DFT results

Crystal; Space group; System; Method; Result
ZnAl4GeN6; Cm; neutral Al vacancy (site 1 of 2), 36-atom cell, from the pure elements; DFT-PBEsol; defect formation energy 9.04 eV
Sr2ZrTiO6; I4/m; (100) surface, 5.6 Å film; DFT-HSE06; calculated E_gap 5.06 eV